Simulation summary

r2SCAN on HSE06 geometries gives the Co_Sn defect in rutile tin dioxide (charge 0, spin 1/2, about D2h symmetry, nucleus: Co with 6 O at 1.91 to 1.93 Å, part of the defect and with the most spin) (remark: not checked against measurements) a quadrupole coupling eQVzz/h of ⁵⁹Co of -113 MHz.